Simulation summary

Task: estimate the r²SCAN+rVV10 result for PdSeI (space group P4$_2$/mmc).
Answer: calculated band gap 0.0 eV

Task: estimate the r2SCAN meta-GGA result for Nb$_2$SbO$_6$F(031) (space group Imma) (remark: perhaps lowered by a distortion).
Answer: surface energy 0.2 J/m2

Q: What does r2SCAN meta-GGA give for Hf2AlB6 (space group P6/mmm)?
A: The volume is 9 Å³/atom.

Task: estimate the HSE06 hybrid DFT result for Ba$_2$CeMnO$_5$ (space group Pnma).
Answer: largest atomic moment 3.90 μB, magnetisation 0.00 T and lead of parallel spins over the best other order -58 meV per magnetic atom

Task: estimate the HSE06 hybrid DFT result for perovskite LaErO$_3$ (remark: 4f moments left out).
Answer: net moment 0.0 μB/atom

Experiment gives Bi2Fe4O9 (Pbam) a band gap of 2.1 eV (approximate value).
Q: What does HSE06 hybrid DFT give for mullite-type Bi$_2$Fe$_4$O$_9$?
A: The calculated band gap is 3.6 eV.

Q: What does QSGW with the vertex give for CsSc$_5$Se$_8$ (space group C2/m)?
A: The band gap by QSGW with the vertex is 2.50 eV and the least direct gap by QSGW with the vertex is 2.66 eV.

Q: What does HSE06 with spin-orbit coupling give for Hf$_3$Bi$_2$Sb (space group Cmcm)?
A: The narrowing of HSE06's band gap by spin-orbit coupling is 0.00 eV and the band gap by HSE06 without spin-orbit coupling is 0.00 eV.

Task: estimate the r2SCAN meta-GGA result for Y$_3$C$_2$ (space group C2/m).
Answer: volume 21 Å³/atom

Q: What does r²SCAN+U give for AgCoF6 (space group P-1)?
A: The energy of formation is -1.6 eV/atom.

Task: estimate the HSE06 hybrid DFT result for Sr3Co2O6 (space group C2/m).
Answer: energy of formation -2.2 eV/atom

Task: estimate the r2SCAN meta-GGA result for TaSi (space group Immm).
Answer: density 10.60 g/cm³, energy above competing phases 91 meV/atom, cohesive energy 6.80 eV/atom and states at Fermi level 0.14 per eV per atom